Simulation summary

A surface Zn atom (bonded to 3 O, and to C and Zn of the adsorbate; 1.2 Å below the adsorbate-free surface's top heavy atom) beside intact adsorbed ZnEt2 on ZnO(0001) (wurtzite, hydroxylated, 5.6 bridging OH/nm²) (coverage = 0.92/nm2) was studied in r2SCAN ΔSCF on r2SCAN+rVV10 geometries (remark: its lab check passed, but had no case like this; the slab has an unscreened polarization field; the slab's own field lowers the top's lines by roughly 0.2 eV against the substrate's; its calibration, in a metal, may not carry over; at best metastable, as a reacted form is lower; a bond of the surface opens), where its Zn 2p3/2 binding energy (referenced to the vacuum level of the adsorbate-free surface, calibrated to one measured line) equals 1024.75 eV.